hafnium monosilicide [Cmcm, No. 63] was studied in HISS (remark: doubtful), where its mean Fermi velocity equals 6.137 10⁵ m/s.
GaNi2Mo [P4/mmm, No. 123] (using the MoNi2Al cell parameters) was studied in HSE (remark: doubtful), where its mean Fermi velocity equals 5.247 10⁵ m/s.
LaSr [P4/nmm, No. 129] was studied in HSE (remark: doubtful), where its mean Fermi velocity equals 2.211 10⁵ m/s.
Within LDA, ZnCu2Ni [P4/mmm, No. 123] (remark: doubtful) is found to have a mean Fermi velocity of 6.360 10⁵ m/s.
Within r²SCAN, ZrZn [P4/mmm] (remark: doubtful) is found to have a mean Fermi velocity of 3.110 10⁵ m/s, a Drude plasma energy (mean over directions) of 1.896 eV, a Drude plasma energy (in the basal plane) of 1.913 eV, a Drude plasma energy (along c) of 1.861 eV, a resistivity times mean free path, ρλ (mean over directions) of 58.93 10⁻¹⁶ Ω m² and a resistivity times mean free path, ρλ (in the basal plane) of 58.20 10⁻¹⁶ Ω m².
Within r²SCAN, NbHfC2 [R-3m, No. 166] (ε_biax = +1% in the (11-20) plane) is found to have a mean Fermi velocity of 6.525 10⁵ m/s, a Drude plasma energy (mean over directions) of 5.829 eV, a resistivity times mean free path, ρλ (mean over directions) of 10.43 10⁻¹⁶ Ω m², an energy relative to the unstrained cell of 4.402 meV/atom and a mean in-plane stress, positive in tension of 5.912 GPa.
Within LDA, Ba3La [Cmmm] (remark: doubtful) is found to have a mean Fermi velocity of 2.418 10⁵ m/s.
Zn2RuZr [P4/mmm, No. 123] (using the ZrRuAu2 cell parameters) was studied in r2SCAN+SOC (remark: doubtful), where its mean Fermi velocity equals 4.389 10⁵ m/s.
GaWTaTi [F-43m, No. 216] was studied in GGA-PBEsol (remark: doubtful), where its mean Fermi velocity equals 2.098 10⁵ m/s.
Within r²SCAN, InZn2 [I4/mmm] (remark: doubtful) is found to have a mean Fermi velocity of 15.48 10⁵ m/s.
Within HSE, AuCuIn2 [Amm2, No. 38] (remark: doubtful) is found to have a mean Fermi velocity of 10.53 10⁵ m/s.
Within SOGGA11, Pd2PtMg [P4/mmm, No. 123] (remark: doubtful) is found to have a mean Fermi velocity of 3.463 10⁵ m/s.
Within SCAN, nickel trialuminide [Pmmm, No. 47] (remark: doubtful) is found to have a mean Fermi velocity of 8.163 10⁵ m/s.
Within LDA, RhIrW2 [Cmmm, No. 65] (remark: doubtful) is found to have a mean Fermi velocity of 6.659 10⁵ m/s.
Within rMS-RPBEl, PtSb2 [Fm-3m] (remark: doubtful) is found to have a mean Fermi velocity of 6.676 10⁵ m/s.
Within HSE, CuInSb2 [P2/m, No. 10] (using the InAuSb2 cell parameters) (remark: doubtful) is found to have a mean Fermi velocity of 8.739 10⁵ m/s.
Within HSE, Ag2Pd [P-3m1, No. 164] (remark: doubtful) is found to have a mean Fermi velocity of 10.85 10⁵ m/s.
PtPdSb2 [P-3m1, No. 164] was studied in HISS (remark: doubtful), where its mean Fermi velocity equals 8.344 10⁵ m/s.
ZnAu2Cu [P4/mmm, No. 123] was studied in HSE (remark: doubtful), where its mean Fermi velocity equals 11.48 10⁵ m/s.
Within r²SCAN, LiIr2Zr [P4/mmm, No. 123] (remark: doubtful) is found to have a mean Fermi velocity of 4.930 10⁵ m/s.
moncheite (platinum ditelluride) was studied in vdW-DF2 (remark: doubtful), where its mean Fermi velocity equals 4.358 10⁵ m/s.
ScAg2Ge [P4/mmm, No. 123] was studied in MS0 (remark: doubtful), where its mean Fermi velocity equals 5.534 10⁵ m/s.
Within GGA-PBEsol, RuMo [Pm-3m, No. 221] is found to have a mean Fermi velocity of 3.516 10⁵ m/s.
AlGeS2 [R-3m] (on the lattice of AlSnS2) was studied in HISS, where its mean Fermi velocity equals 7.804 10⁵ m/s.
MgHfPdIn [F-43m] was studied in LDA (remark: doubtful), where its mean Fermi velocity equals 5.951 10⁵ m/s.
Within r²SCAN, TaPd2 [Immm] (+2.4% biaxial strain in the (001) plane) is found to have a mean Fermi velocity of 5.138 10⁵ m/s, an energy relative to the unstrained cell of 19.84 meV/atom and a mean in-plane stress, positive in tension of 8.362 GPa.
GaMoTa2 [P4/mmm, No. 123] was studied in r²SCAN (remark: doubtful), where its mean Fermi velocity equals 3.905 10⁵ m/s.
Within GGA-PBEsol, ZnAgAl [P-6m2, No. 187] (remark: doubtful) is found to have a mean Fermi velocity of 8.464 10⁵ m/s.
Within rSCAN, GaAuYHg [F-43m, No. 216] (remark: doubtful) is found to have a mean Fermi velocity of 9.246 10⁵ m/s.
CuNiSr2 [R3m, No. 160] (using the Sr2AuCu cell parameters) was studied in LDA (remark: doubtful), where its mean Fermi velocity equals 3.685 10⁵ m/s.
AuPt3 [Cmmm, No. 65] was studied in r2SCAN+SOC (remark: doubtful), where its mean Fermi velocity equals 3.759 10⁵ m/s.
InTi2Hf [P4/mmm, No. 123] was studied in HSE (remark: doubtful), where its mean Fermi velocity equals 4.092 10⁵ m/s.